First-principles data

Zn3BeTe4 (P-43m, no. 215); r2SCAN+rVV10 (remark: without LO-TO splitting); highest Γ-point phonon frequency 419 cm-1
sodium zinc antimonide (NaZnSb) (P4/nmm, no. 129); DFT (r2SCAN); net magnetization 0.00 μB per atom
HfNCl (Pmmn); r2SCAN+D4; E_f -2.16 eV/atom
Li2MgSiS4 (Pmn21, no. 31); strained cells' levels (r2SCAN, without spin-orbit coupling); hole deformation potential 2.9 eV
hcp Mg (P63/mmc); DFT (r2SCAN); E_f 0.00 eV/atom
OsBi2 (I4/mcm, no. 140); DFT (r2SCAN); net magnetization 0.00 μB per atom
lithium hexafluorostannate (Li2SnF6) (P-31m, no. 162); DFT (r2SCAN); theoretical E_gap 6.32 eV
Zr2AuH2 (I4/mmm), temperature: 300; PET-OMAD, anharmonic (SCPH) (on a structure that the potential relaxed and DFT didn't); lowest static mode wavenumber in the superlattice at 300 K from SCPH using a machine-learned force field 25 cm-1; static frequency of the softest cell-doubling mode at 300 K (SCPH, machine-learned potential) 41 cm-1; SCPH anharmonicity score at 300 K computed with a machine-learned interatomic potential 0.61; vibrational free energy F_vib at T = 300 K (SCPH, ML potential) 52.3 meV per atom; temperature above which the structure is dynamically stable by SCPH with a machine-learning interatomic potential 0.0 K
Cs2InAlF6 (Fm-3m), gap: HSE06, wavelength: 193, thickness: 500; r2SCAN with independent particles and HSE06's gap, where absorption reaches 1 per μm (remark: by direct transitions alone, 0.24 eV above the indirect gap); photon energy at α = 1 × 10⁴ cm⁻¹ 5.73 eV
CaBeSi (P-6m2, no. 187); DFT-PBEsol; superconducting coherence length in the clean limit 1422 nm; product λ⟨ω²⟩ of EPC constant and mean square phonon frequency 555 meV²; London magnetic penetration depth of the defect-free crystal 64 nm; logarithmically averaged phonon energy ħω_log 28.6 meV
Cs2KYI6 (Fm-3m, no. 225); r2SCAN+rVV10, harmonic; minimum r2SCAN phonon frequency at cell-doubling zone-boundary points (negative if imaginary) -25 cm-1; largest vibrational wavenumber at the Brillouin-zone centre (r2SCAN, LO shift omitted) 175 cm-1; upper limit of the phonon spectrum calculated with vdW-corrected r²SCAN 196 cm-1; frequency of the most unstable phonon mode in r2SCAN with van der Waals corrections (negative, or 0 if none is unstable) -25 cm-1; lowest ω_opt(Γ) (r2SCAN+vdW, negative if imaginary) -25 cm-1; octahedral tilt frequency ω_tilt (r2SCAN+vdW, negative if imaginary) -25.4 cm-1
AgMg2InS4 (Cm, no. 8); perturbation theory (r2SCAN); ε_∞ (AMSET input) 5.0
double perovskite Ba2YSbO6; hybrid DFT (HSE06); theoretical smallest direct band-gap energy E_g,dir 5.73 eV
NaSbS2 (R-3m); r2SCAN+rVV10; electron effective mass for density of states calculations 0.45 m₀; lightest principal electron mass 0.20 m₀; heaviest principal electron mass 3.09 m₀; energy separation to the next conduction band at the CBM 1.24 eV; density of states effective mass of holes m_dh 6.36 m₀; hole effective mass in the lightest direction 0.80 m₀
Sr2SbI (R-3m, no. 166); r2SCAN, of the electrons alone, at long wavelengths; optical anisotropy Δn 0.153; optical index n 2.398
NaLiS (P4/nmm, no. 129), temperature: 300; Boltzmann equation in PET-MAD (on a structure that the potential relaxed and DFT didn't); mean lattice thermal conductivity κ_L at 300 K (BTE, machine learning potential) 3.90 W/m-K; MLIP-BTE lattice thermal conductivity κ_L in the best-conducting direction at 300 K 4.10 W/m-K; lowest directional lattice thermal conductivity at 300 K from the Boltzmann transport equation with a machine-learning interatomic potential 3.60 W/m-K; max/min LTC anisotropy at 300 K (MLIP-BTE) 1.15; MLIP-BTE average κ_lat at 300 K with no isotope scattering 4.00 W/m-K; mean relative phonon linewidth at 300 K (BTE, machine-learning potential) 3.0 %
Sr2YSbO6 (Fm-3m, no. 225); DFT (r2SCAN); electronic part of the relative permittivity (ε_el) 3.67; lowest Γ-point optical vibrational wavenumber -170 cm-1; highest zone-centre vibrational frequency including the LO shift 819 cm-1
Au2TiAl (Fm-3m, no. 225); DFT (r2SCAN); mean atomic volume 16.5 Å³/atom
Cs2LiTlF6 (Fm-3m); hybrid DFT (HSE06); theoretical smallest direct band-gap energy E_g,dir 5.45 eV
A15 triniobium tin; anisotropic Eliashberg theory in PBEsol; critical temperature within the anisotropic Migdal–Eliashberg formalism 32.1 K [expt.: superconducting temperature 18.05 K (A15)]
sodium fluorotitanate (Na2TiF6) (P321, no. 150); r2SCAN+rVV10 (remark: without LO-TO splitting); highest Γ-point phonon frequency 639 cm-1
CsCu2TaSe4 (Ama2, no. 40); r2SCAN+rVV10; mean atomic volume 27.1 Å³/atom
Cr3Si-type Mo3Os; PBEsol with the coupling to phonons; electronic heat capacity coefficient γ_el 21.07 mJ/(mol K²)
WRh3 (P63/mmc, no. 194); DFT-PBEsol; phonon-limited TCR at 300 K 0.38 % per K